{"compound": "orthorhombic AlGaSbAs", "space_group": "No. 25", "method": "PBEsol", "mass per unit volume [g/cm3]": 4.718, "average nearest-neighbor distance [Å]": 2.526, "lattice parameter a [Å]": 4.179, "b lattice parameter [Å]": 4.180, "lattice constant c [Å]": 5.911, "mean distance between the antimony site and the 4 closest atoms [Å]": 2.624}
{"compound": "AlB2-type NbB2", "space_group": "No. 191", "method": "MACE-MPA-0 (machine-learned potential)", "volume [Å3/atom]": 9.5}
{"compound": "orthorhombic HfVO4", "space_group": "No. 65", "system": "at 4 GPa", "method": "PBEsol", "density of states N(E) averaged over approximately EF ± 0.2 eV [states/eV per atom]": 0.570, "spin polarization around the Fermi energy [%]": 99.99, "largest atomic spin magnetic moment [μB]": 1.010}
{"compound": "Ba2GaFeO4F2", "space_group": "I4/mmm", "method": "PBEsol", "magnetization M [Bohr magnetons per atom]": 0.43}
{"compound": "hexagonal Ga2SbCl", "space_group": "No. 187", "method": "rSCAN", "density of states N(E) averaged over approximately EF ± 0.2 eV [states/eV per atom]": 0.210}
{"compound": "Mg3Hg", "space_group": "Pm-3m", "method": "PET-OMat-S (machine-learned potential)", "K0 [GPa]": 42}
{"compound": "orthorhombic InGa3As3Sb", "space_group": "No. 38", "method": "PBEsol", "distance from Ga to its farthest first-shell neighbor [Å]": 2.639}
{"compound": "monoclinic WMo3S2Se6", "space_group": "No. 8", "system": "-4.5% biaxial strain in the (100) plane", "method": "r2SCAN+D3(BJ)", "directional harmonic mean hole mass ⟨1/mh*⟩⁻¹ [m_e]": 0.795, "strain energy [meV atom⁻¹]": 67.25, "average in-plane stress (tensile positive) [GPa]": -12.92}
{"compound": "cubic LaTiO3", "space_group": "Pm-3m", "system": "+2.4% biaxial strain in the (001) plane, other dimensions held", "lab value": "unstrained LaTiO3 (phase not stated): band gap 0.2 eV (Mott insulating phase, approximate)", "method": "PBEsol", "calculated band-gap energy [eV]": 0.00}
{"compound": "orthorhombic K2PbSnICl5", "space_group": "No. 47", "method": "HSE06", "calculated minimum vertical band gap [eV]": 1.808}
{"compound": "trigonal Ti2Si3C5", "space_group": "No. 156", "system": "+1% uniaxial strain along [0001]", "method": "r2SCAN", "calculated minimum vertical band gap [eV]": 1.418}
{"compound": "tetragonal BaZn2As2", "method": "PBEsol", "DOS at EF [states/eV per atom]": 0.041}
{"compound": "cubic ZrAl2", "space_group": "No. 227", "lab value": "ZrAl2 (C14, MgZn2 type Laves phase, P63/mmc): density 4.56 g/cm³ (calculated from X-ray cell)", "method": "PBE", "mass per unit volume [g/cm3]": 4.526, "average nearest-neighbor distance [Å]": 2.814, "lattice parameter a [Å]": 7.525, "mean distance between the zirconium site and the 16 closest atoms [Å]": 3.154}
{"compound": "CuFeP", "space_group": "P-62m", "system": "at 4 GPa", "method": "PBE", "volume [Å3/atom]": 11.7}
{"compound": "orthorhombic PbTiO3", "space_group": "No. 38", "lab value": "PbTiO3 (macedonite, P4mm): formation enthalpy -2.4847 eV/atom (298.15 K)", "method": "LDA", "enthalpy of formation [eV per atom]": -2.59}
{"compound": "monoclinic IrRhCo2", "space_group": "No. 8", "method": "TPSS", "remark": "doubtful: it includes the strain energy of another functional's geometry", "enthalpy of formation [eV per atom]": 0.07}